Calculated properties

| Crystal | Symmetry | Method | Result |
|---|---|---|---|
| Ca₂MoCu | Cmcm | r2SCAN | volume per atom 27.0 Å^3/atom |
| Ba₃Y₂P₄ | C2/m | r2SCAN | volume per atom 30.1 Å^3/atom |
| CuCdO₂ | I4₁/amd | r2SCAN+U | magnetic moment per atom 0.00 Bohr magnetons per atom |
| Sc₄BN₅ | Cc | r2SCAN | computed direct band gap 0.36 eV |